First-principles data

CoMnO₃ (cobalt manganese oxide) (Im-3); DFT-r2SCAN; energy of formation -1.53 eV/atom